Calculations on electrons in tetragonal Sr3AlO4F (#140) with HSE06 + spin-orbit coupling yield a thermoelectric power at 900 K and a carrier density of 1e+18 cm⁻³ of -520 μV K⁻¹, a thermoelectric power at 900 K and a carrier density of 1e+19 cm⁻³ of -324 μV K⁻¹ and a thermoelectric power at 900 K and a carrier density of 1e+20 cm⁻³ of -145 μV K⁻¹.